Calculated properties

Task: estimate the G0W0@ωB97X-D3(BJ)//ωB97X-D3(BJ) result for gaseous SnF2(NH2) (name: amidodifluorotin) (remark: not checked against measurements).
Answer: binding energy of occupied level 13 counted down from the HOMO, degenerate levels counted once 17.7 eV, binding energy of occupied level 14 counted down from the HOMO, degenerate levels counted once 27.0 eV, binding energy of occupied level 15 counted down from the HOMO, degenerate levels counted once 27.6 eV and binding energy of occupied level 16 counted down from the HOMO, degenerate levels counted once 35.1 eV

Q: What does G0W0@ωB97X-D3(BJ)//ωB97X-D3(BJ) give for gaseous IrOBr2 (name: dibromooxoiridium) (remark: not checked against measurements)?
A: The binding energy of occupied level 13 counted down from the HOMO, degenerate levels counted once is 14.2 eV, the binding energy of occupied level 14 counted down from the HOMO, degenerate levels counted once is 15.6 eV, the binding energy of occupied level 15 counted down from the HOMO, degenerate levels counted once is 15.7 eV, the binding energy of occupied level 16 counted down from the HOMO, degenerate levels counted once is 15.7 eV, the binding energy of occupied level 17 counted down from the HOMO, degenerate levels counted once is 16.1 eV and the binding energy of occupied level 18 counted down from the HOMO, degenerate levels counted once is 24.7 eV.

Q: What does G0W0@ωB97X-D3(BJ)//ωB97X-D3(BJ) give for gaseous SiPhCl3 (name: trichloro(phenyl)silane)?
A: The binding energy of occupied level 13 counted down from the HOMO, degenerate levels counted once is 15.6 eV, the binding energy of occupied level 14 counted down from the HOMO, degenerate levels counted once is 15.9 eV, the binding energy of occupied level 15 counted down from the HOMO, degenerate levels counted once is 17.2 eV, the binding energy of occupied level 16 counted down from the HOMO, degenerate levels counted once is 18.1 eV and the binding energy of occupied level 17 counted down from the HOMO, degenerate levels counted once is 20.0 eV.

Task: estimate the G0W0@ωB97X-D3(BJ)//ωB97X-D3(BJ) result for gaseous SnMe2(vinyl) (name: dimethyl(vinyl)tin) (remark: not checked against measurements).
Answer: binding energy of occupied level 13 counted down from the HOMO, degenerate levels counted once 23.9 eV

Q: What does G0W0@ωB97X-D3(BJ)//ωB97X-D3(BJ) give for gaseous Rh(acac)(C2H4) (name: (acetylacetonato)(ethylene)rhodium) (remark: not checked against measurements)?
A: The binding energy of occupied level 13 counted down from the HOMO, degenerate levels counted once is 13.9 eV, the binding energy of occupied level 14 counted down from the HOMO, degenerate levels counted once is 14.3 eV, the binding energy of occupied level 15 counted down from the HOMO, degenerate levels counted once is 14.4 eV, the binding energy of occupied level 16 counted down from the HOMO, degenerate levels counted once is 14.5 eV, the binding energy of occupied level 17 counted down from the HOMO, degenerate levels counted once is 15.1 eV and the binding energy of occupied level 18 counted down from the HOMO, degenerate levels counted once is 15.6 eV.

Task: estimate the G0W0@ωB97X-D3(BJ)//ωB97X-D3(BJ) result for gaseous NbFCl3 (name: trichlorofluoroniobium) (remark: not checked against measurements).
Answer: binding energy of occupied level 13 counted down from the HOMO, degenerate levels counted once 36.2 eV

Q: What does G0W0@ωB97X-D3(BJ)//ωB97X-D3(BJ) give for gaseous GeCl2I (name: dichloroiodogermyl radical) (remark: not checked against measurements)?
A: The binding energy of occupied level 13 counted down from the HOMO, degenerate levels counted once is 17.7 eV, the binding energy of occupied level 14 counted down from the HOMO, degenerate levels counted once is 21.9 eV, the binding energy of occupied level 15 counted down from the HOMO, degenerate levels counted once is 25.1 eV and the binding energy of occupied level 16 counted down from the HOMO, degenerate levels counted once is 25.8 eV.

Task: estimate the G0W0@ωB97X-D3(BJ)//ωB97X-D3(BJ) result for gaseous TeO2(OH) (name: hydroxodioxotellurium) (remark: not checked against measurements).
Answer: binding energy of occupied level 13 counted down from the HOMO, degenerate levels counted once 20.6 eV, binding energy of occupied level 14 counted down from the HOMO, degenerate levels counted once 28.5 eV, binding energy of occupied level 15 counted down from the HOMO, degenerate levels counted once 29.1 eV, binding energy of occupied level 16 counted down from the HOMO, degenerate levels counted once 29.8 eV, binding energy of occupied level 17 counted down from the HOMO, degenerate levels counted once 31.3 eV and binding energy of occupied level 18 counted down from the HOMO, degenerate levels counted once 32.3 eV